First-principles data

- gaseous Mn2(CO)10: ωB97M-V//PBE0-D3(BJ) ground-state spin multiplicity 1
- gaseous Zn(tBu)⁺, cation of: (tert-butyl)zinc: ωB97M-V//ωB97X-D3(BJ) ground-state spin multiplicity 1
- gaseous WCl5(PMe3)⁺, cation of: pentachloro(trimethylphosphine)tungsten: ωB97M-V//ωB97X-D3(BJ) ground-state spin multiplicity 1
- gaseous Fe(CO)3: ωB97M-V//PBE0-D3(BJ) ground-state spin multiplicity 3
- gaseous HfMe(OMe)⁻, anion of: methoxo(methyl)hafnium: ωB97M-V//ωB97X-D3(BJ) ground-state spin multiplicity 2
- gaseous OsBr3⁺, cation of: osmium tribromide: ωB97M-V//ωB97X-D3(BJ) ground-state spin multiplicity 3
- gaseous Ti(NMe2)⁻, anion of: (dimethylamido)titanium: ωB97M-V//ωB97X-D3(BJ) ground-state spin multiplicity 3
- gaseous HfCl(OH)2⁻, anion of: chlorodihydroxohafnium: ωB97M-V//ωB97X-D3(BJ) ground-state spin multiplicity 1
- gaseous Pd(hfac)2, hfac: hexafluoroacetylacetonato: ωB97M-V//PBE0-D3(BJ) ground-state spin multiplicity 1
- gaseous VMe3⁺, rearranged, cation of: trimethylvanadium: ωB97M-V//ωB97X-D3(BJ) ground-state spin multiplicity 4
- gaseous Ni(dmap)⁺, cation of: (1-dimethylamino-2-propoxo)nickel: ωB97M-V//ωB97X-D3(BJ) ground-state spin multiplicity 3
- gaseous GaMe(vinyl)⁻, anion of: methyl(vinyl)gallium: ωB97M-V//ωB97X-D3(BJ) ground-state spin multiplicity 1
- gaseous Rh(C2H4)2⁻, anion of: bis(ethylene)rhodium: ωB97M-V//ωB97X-D3(BJ) ground-state spin multiplicity 1
- gaseous VF3: ωB97M-V//PBE0-D3(BJ) ground-state spin multiplicity 3
- gaseous MoO2F: ωB97M-V//ωB97X-D3(BJ) ground-state spin multiplicity 2
- gaseous CoClI: ωB97M-V//ωB97X-D3(BJ) ground-state spin multiplicity 4
- gaseous RhF2(OH)⁻, anion of: difluoro(hydroxo)rhodium: ωB97M-V//ωB97X-D3(BJ) ground-state spin multiplicity 2
- gaseous Sn(O2CH)2, name: bis(formato)tin: ωB97M-V//ωB97X-D3(BJ) ground-state spin multiplicity 1
- gaseous Nb(NtBu)(NEt2)2⁺, rearranged, cation of: (tert-butylimido)bis(diethylamido)niobium: ωB97M-V//ωB97X-D3(BJ) ground-state spin multiplicity 1
- gaseous Mo(NtBu)H, name: (tert-butylimido)hydridomolybdenum: ωB97M-V//ωB97X-D3(BJ) ground-state spin multiplicity 4
- gaseous HfCl3: ωB97M-V//ωB97X-D3(BJ) ground-state spin multiplicity 2
- gaseous FeI3⁺, rearranged, cation of: iron triiodide: ωB97M-V//ωB97X-D3(BJ) ground-state spin multiplicity 5
- gaseous GeMeI2⁺, cation of: diiodo(methyl)germanium: ωB97M-V//ωB97X-D3(BJ) ground-state spin multiplicity 1
- gaseous Mo(C4H6)(CO), name: (butadiene)(carbonyl)molybdenum: ωB97M-V//ωB97X-D3(BJ) ground-state spin multiplicity 1
- gaseous RuMeCl⁻, anion of: chloro(methyl)ruthenium: ωB97M-V//ωB97X-D3(BJ) ground-state spin multiplicity 4
- gaseous WI3: ωB97M-V//PBE0-D3(BJ) ground-state spin multiplicity 4
- gaseous PtOBr2⁻, anion of: dibromooxoplatinum: ωB97M-V//ωB97X-D3(BJ) ground-state spin multiplicity 2
- gaseous MoF3⁺, cation of: molybdenum trifluoride: ωB97M-V//ωB97X-D3(BJ) ground-state spin multiplicity 3
- gaseous Ir(CH3CH(CH3)O)F5: ωB97M-V//ωB97X-D3(BJ) ground-state spin multiplicity 4
- gaseous RhFCl⁺, cation of: chlorofluororhodium: ωB97M-V//ωB97X-D3(BJ) (remark: a ground state's spin is unsure) ground-state spin multiplicity 3
- gaseous WOCl2, name: dichlorooxotungsten: ωB97M-V//ωB97X-D3(BJ) (remark: a ground state's spin is unsure) ground-state spin multiplicity 3
- gaseous Pt(mmp)2, mmp: 1-methoxy-2-methyl-2-propoxo: ωB97M-V//PBE0-D3(BJ) ground-state spin multiplicity 1